Relaxed structures from a DFT study of the step SiMe3(NMe2) → SiMe3* + NMe2* on bare Ge(100), with buckled dimers (p(2×2))

They can include metastable forms, forms that only their symmetry keeps from distorting, and reference structures, such as a clean host or a free molecule. Many lattices were held, and may come from another functional. Learned potentials proposed many of the starting structures, and made any amorphous part.

A slab (5 C, 56 Ge, 31 H, 1 N and 1 Si atoms), relaxed in r2SCAN+rVV10 with the first 32 atoms held:
94
Lattice="11.3135 0 0 0 11.3135 0 0 0 24" pbc="T T F"
H 3.683 0.842 4.757
H 9.322 0.855 4.75
H 4.815 1.974 4.757
H 10.459 1.992 4.75
H 0.855 3.665 4.75
H 6.498 3.683 4.757
H 1.992 4.802 4.75
H 7.63 4.815 4.757
H 3.665 6.511 4.75
H 9.34 6.498 4.757
H 4.802 7.648 4.75
H 10.472 7.63 4.757
H 0.842 9.34 4.757
H 6.511 9.322 4.75
H 1.974 10.472 4.757
H 7.648 10.459 4.75
Ge 2.828 0 5.688
Ge 8.485 0 5.688
Ge 0 2.828 5.688
Ge 5.657 2.828 5.688
Ge 2.828 5.657 5.688
Ge 8.485 5.657 5.688
Ge 0 8.485 5.688
Ge 5.657 8.485 5.688
Ge 1.414 1.414 7.102
Ge 7.071 1.414 7.102
Ge 4.243 4.243 7.102
Ge 9.899 4.243 7.102
Ge 1.414 7.071 7.102
Ge 7.071 7.071 7.102
Ge 4.243 9.899 7.102
Ge 9.899 9.899 7.102
Ge 11.306 0.008 8.512
Ge 8.527 2.787 8.515
Ge 2.78 2.879 8.516
Ge 0.012 5.644 8.516
Ge 5.644 5.664 8.511
Ge 2.871 8.443 8.516
Ge 8.449 8.523 8.514
Ge 5.66 11.31 8.519
Ge 4.208 1.441 9.847
Ge 7.082 4.221 9.836
Ge 9.883 7.085 9.844
Ge 1.421 9.869 9.84
Ge 9.934 1.404 10.017
Ge 1.399 4.268 10.038
Ge 4.258 7.04 10.02
Ge 7.057 9.917 10.012
Ge 5.662 2.821 11.24
Ge 8.501 5.621 11.209
Ge 0.044 8.436 11.229
Ge 2.813 11.305 11.227
Ge 8.492 0.007 11.463
Ge 11.306 2.84 11.502
Ge 2.825 5.673 11.511
Ge 5.656 8.484 11.463
Ge 1.576 1.458 12.841
Ge 7.129 1.565 12.831
Ge 4.213 4.087 12.841
Ge 9.743 4.255 12.813
Ge 7.181 7.035 12.775
Ge 9.951 9.796 12.761
Ge 4.098 9.871 12.801
Ge 1.404 7.199 12.863
Ge 4.987 0.684 13.588
Ge 6.368 4.901 13.646
Ge 0.764 10.616 13.641
Ge 10.784 6.131 14.016
Ge 9.047 7.947 14.107
Ge 2.437 8.899 14.434
Ge 3.303 2.363 14.451
Ge 8.1 3.247 14.45
H 6.788 10.451 15.239
H 11.256 3.546 15.284
H 5.874 8.95 15.469
H 1.486 4.333 15.694
N 11.061 5.582 15.783
C 0.407 4.297 15.931
C 6.627 9.606 15.918
Si 8.248 8.719 16.226
H 9.55 10.823 16.27
H 1.42 6.694 16.522
H 11.18 7.547 16.511
C 0.333 6.571 16.669
H 7.229 6.574 16.923
H 6.216 9.999 16.854
C 9.464 9.957 16.933
H 0.311 3.948 16.967
H 10.465 9.548 17.085
C 7.996 7.236 17.336
H 8.911 6.648 17.439
H 0.169 6.28 17.715
H 9.103 10.32 17.902
H 7.666 7.55 18.332

A slab (5 C, 56 Ge, 31 H, 1 N and 1 Si atoms), relaxed in rev-vdW-DF2 with the first 32 atoms held:
94
Lattice="11.3135 0 0 0 11.3135 0 0 0 24" pbc="T T F"
H 3.683 0.842 4.757
H 9.322 0.855 4.75
H 4.815 1.974 4.757
H 10.459 1.992 4.75
H 0.855 3.665 4.75
H 6.498 3.683 4.757
H 1.992 4.802 4.75
H 7.63 4.815 4.757
H 3.665 6.511 4.75
H 9.34 6.498 4.757
H 4.802 7.648 4.75
H 10.472 7.63 4.757
H 0.842 9.34 4.757
H 6.511 9.322 4.75
H 1.974 10.472 4.757
H 7.648 10.459 4.75
Ge 2.828 0 5.688
Ge 8.485 0 5.688
Ge 0 2.828 5.688
Ge 5.657 2.828 5.688
Ge 2.828 5.657 5.688
Ge 8.485 5.657 5.688
Ge 0 8.485 5.688
Ge 5.657 8.485 5.688
Ge 1.414 1.414 7.102
Ge 7.071 1.414 7.102
Ge 4.243 4.243 7.102
Ge 9.899 4.243 7.102
Ge 1.414 7.071 7.102
Ge 7.071 7.071 7.102
Ge 4.243 9.899 7.102
Ge 9.899 9.899 7.102
Ge 11.303 0.011 8.546
Ge 5.645 5.661 8.55
Ge 8.529 2.785 8.557
Ge 2.784 2.877 8.563
Ge 0.012 5.642 8.557
Ge 2.873 8.441 8.557
Ge 8.454 8.519 8.558
Ge 5.659 11.31 8.56
Ge 4.208 1.43 9.942
Ge 7.075 4.213 9.923
Ge 9.88 7.074 9.936
Ge 1.406 9.864 9.912
Ge 9.943 1.407 10.088
Ge 1.401 4.272 10.111
Ge 4.261 7.036 10.09
Ge 7.062 9.921 10.079
Ge 8.488 5.614 11.346
Ge 5.666 2.808 11.382
Ge 0.049 8.429 11.355
Ge 2.793 11.293 11.351
Ge 8.497 0.013 11.563
Ge 11.309 2.846 11.61
Ge 2.826 5.679 11.62
Ge 5.656 8.492 11.558
Ge 7.176 7.062 12.936
Ge 9.958 9.813 12.906
Ge 4.096 9.86 12.942
Ge 1.593 1.495 12.998
Ge 7.182 1.577 13.005
Ge 4.201 4.089 12.996
Ge 9.741 4.239 12.978
Ge 1.438 7.217 13.028
Ge 4.999 0.701 13.744
Ge 6.38 4.901 13.835
Ge 0.789 10.628 13.828
Ge 10.801 6.134 14.181
Ge 9.056 7.964 14.285
Ge 3.298 2.391 14.684
Ge 8.145 3.228 14.708
Ge 2.489 8.879 14.676
H 6.749 10.485 15.424
H 11.244 3.542 15.475
H 5.84 8.963 15.657
H 1.486 4.307 15.942
N 11.073 5.591 15.97
C 0.389 4.292 16.143
C 6.596 9.629 16.106
Si 8.231 8.741 16.41
H 9.553 10.855 16.47
H 1.443 6.688 16.736
H 11.203 7.573 16.683
C 0.341 6.583 16.861
H 7.181 6.591 17.105
H 6.187 10.018 17.056
C 9.447 9.984 17.14
H 0.251 3.942 17.185
H 10.451 9.562 17.311
C 7.964 7.247 17.524
H 8.879 6.644 17.628
H 0.152 6.303 17.916
H 9.067 10.353 18.109
H 7.633 7.567 18.528

A slab (5 C, 56 Ge, 31 H, 1 N and 1 Si atoms), relaxed in PBEsol with the first 32 atoms held:
94
Lattice="11.3135 0 0 0 11.3135 0 0 0 24" pbc="T T F"
H 3.683 0.842 4.757
H 9.322 0.855 4.75
H 4.815 1.974 4.757
H 10.459 1.992 4.75
H 0.855 3.665 4.75
H 6.498 3.683 4.757
H 1.992 4.802 4.75
H 7.63 4.815 4.757
H 3.665 6.511 4.75
H 9.34 6.498 4.757
H 4.802 7.648 4.75
H 10.472 7.63 4.757
H 0.842 9.34 4.757
H 6.511 9.322 4.75
H 1.974 10.472 4.757
H 7.648 10.459 4.75
Ge 2.828 0 5.688
Ge 8.485 0 5.688
Ge 0 2.828 5.688
Ge 5.657 2.828 5.688
Ge 2.828 5.657 5.688
Ge 8.485 5.657 5.688
Ge 0 8.485 5.688
Ge 5.657 8.485 5.688
Ge 1.414 1.414 7.102
Ge 7.071 1.414 7.102
Ge 4.243 4.243 7.102
Ge 9.899 4.243 7.102
Ge 1.414 7.071 7.102
Ge 7.071 7.071 7.102
Ge 4.243 9.899 7.102
Ge 9.899 9.899 7.102
Ge 11.306 0.008 8.521
Ge 8.53 2.784 8.528
Ge 2.78 2.88 8.53
Ge 0.011 5.644 8.526
Ge 5.647 5.661 8.522
Ge 2.872 8.441 8.528
Ge 8.449 8.524 8.526
Ge 5.659 11.31 8.528
Ge 4.206 1.433 9.874
Ge 7.082 4.215 9.866
Ge 9.879 7.081 9.869
Ge 1.413 9.864 9.863
Ge 9.937 1.402 10.039
Ge 4.259 7.036 10.038
Ge 7.056 9.921 10.029
Ge 1.397 4.272 10.057
Ge 5.659 2.812 11.285
Ge 8.499 5.621 11.255
Ge 0.036 8.435 11.268
Ge 2.806 11.299 11.267
Ge 8.49 0.01 11.492
Ge 11.307 2.843 11.531
Ge 2.819 5.679 11.539
Ge 5.654 8.489 11.485
Ge 7.184 7.052 12.82
Ge 9.947 9.801 12.807
Ge 4.095 9.865 12.844
Ge 1.59 1.481 12.882
Ge 7.149 1.577 12.887
Ge 4.196 4.083 12.876
Ge 9.743 4.25 12.865
Ge 1.412 7.214 12.91
Ge 4.979 0.706 13.614
Ge 6.378 4.889 13.655
Ge 0.789 10.614 13.656
Ge 10.79 6.136 14.066
Ge 9.05 7.953 14.172
Ge 3.295 2.384 14.519
Ge 8.106 3.255 14.52
Ge 2.445 8.898 14.501
H 6.748 10.458 15.304
H 11.15 3.548 15.383
H 5.847 8.933 15.544
H 1.443 4.249 15.773
N 11.081 5.603 15.837
C 0.352 4.293 16.015
C 6.602 9.603 15.991
Si 8.233 8.723 16.296
H 9.579 10.817 16.347
H 1.459 6.726 16.542
H 11.198 7.574 16.562
C 0.365 6.59 16.708
H 6.193 9.993 16.94
H 7.211 6.565 16.994
C 9.452 9.953 17.022
H 0.24 3.972 17.07
H 10.447 9.515 17.205
C 7.991 7.229 17.402
H 8.919 6.638 17.484
H 0.225 6.295 17.769
H 9.069 10.334 17.986
H 7.677 7.541 18.414
